Calculated properties

According to r²SCAN, the (01-12) facet of rhombohedral Ni1 Pt1 [R-3m, No. 166] has a surface energy of 1.79 J m-2. According to r²SCAN, the (012) facet of orthorhombic Al7 Co2 Ga3 Zr2 [Pma2, No. 28] (spin-unpolarized) has a surface energy of 1.45 J m-2. According to r²SCAN, the (210) facet of orthorhombic Pt1 Sc2 [Pnma, No. 62] has a surface energy of 1.49 J m-2. At the r²SCAN level, the (100) surface of Mn3FeCo4 [P4/mmm] shows a surface energy of 2.41 J m-2. At the r²SCAN level, the (021) facet of monoclinic B1 Cu1 Ga1 O6 P1 [Cc, No. 9] shows a surface energy of 0.68 J m-2. According to r²SCAN, the (001) surface of TiNi2Pt10Zn3 [P4/mmm] has a surface energy of 2.06 J m-2. At the r²SCAN level, the (11-21) surface of Al4Si13C15PN3 [P3] (remark: may be polar) shows a surface energy of 3.44 J m-2. According to r2SCAN+rVV10, the (011) surface of Cs7Ca2H11 [C2/m] has a surface energy of 0.28 J m-2. According to r²SCAN, the (001) facet of monoclinic Ge8 Ir1 Pd21 Te6 [Cm, No. 8] has a surface energy of 0.47 J m-2. At the r²SCAN level, the (112) surface of Li2Nd2Ge3 [Cmcm] shows a surface energy of 0.98 J m-2. According to r²SCAN, the (100) facet of orthorhombic B2 Lu1 Ni3 [Cmmm, No. 65] (spin-unpolarized) has a surface energy of 2.20 J m-2. According to r²SCAN, the (001) facet of monoclinic Al2 Ge1 O5 [Cc, No. 9] (remark: may be polar) has a surface energy of 1.71 J m-2. At the r²SCAN level, the (111) facet of orthorhombic Nb1 Si2 Ta3 [Cmmm, No. 65] shows a surface energy of 2.67 J m-2. According to r2SCAN+rVV10, the (213) facet of tetragonal In1 Mg2 N4 Nb1 [I-42m, No. 121] (remark: may be polar) has a surface energy of 2.35 J m-2. At the r2SCAN+rVV10 level, the (105) facet of tetragonal Be4 Br1 Cl1 P2 [I-42m, No. 121] shows a surface energy of 0.63 J m-2. According to r²SCAN, the (0001) facet of rhombohedral Al8 As7 Bi1 S8 Zn8 [R3m, No. 160] (remark: may be polar) has a surface energy of 0.76 J m-2.